Computed values

clean, atomically flat fcc Ir(111), surface unit cell of area 102 Å²
functional: r²SCAN
remark: not checked against measurements
k∥-conserving fraction of electron reflection: 1
fraction of electrons reflected into a different band: 0.39

bcc Mo(110) roughened by 0.5 monolayer of its own atoms on random lattice sites and then with 3.6 Cl atoms per nm², deposited at random and annealed, 2-sample average, 112 Å² lateral cell
functional: r²SCAN
remark: not checked against measurements
k∥-conserving fraction of electron reflection: 0.27
fraction of electrons reflected into a different band: 0.46

O/CoSi₂(100) (fluorite, Si-terminated, 15.9 O atoms/nm², random deposition + anneal), 2-sample average, 113 Å² lateral cell
functional: r²SCAN
remark: not checked against measurements; the bare face reconstructs in this cell
k∥-conserving fraction of electron reflection: 0.32
fraction of electrons reflected into a different band: 0.51

Al-terminated θ-CuAl2(110) roughened by a half-monolayer strip of its own atoms between two straight steps, cut with its top layer 1.35 Å above the next (Al) layer, termination variant 1, steps about 12.7 Å apart, 122 Å² surface cell
functional: r²SCAN
remark: not checked against measurements
k∥-conserving fraction of electron reflection: 0.32
fraction of electrons reflected into a different band: 0.39

fcc Rh(111) with 0.25 ML of Rh adatoms on random lattice sites, 2-sample average, 100 Å² lateral cell
functional: r²SCAN
remark: not checked against measurements
k∥-conserving fraction of electron reflection: 0.38
fraction of electrons reflected into a different band: 0.49

flat (110) face of RuAl in the CsCl structure, with no adatoms or overlayer, surface unit cell of area 101 Å²
functional: r²SCAN
remark: not checked against measurements
k∥-conserving fraction of electron reflection: 1
fraction of electrons reflected into a different band: 0.28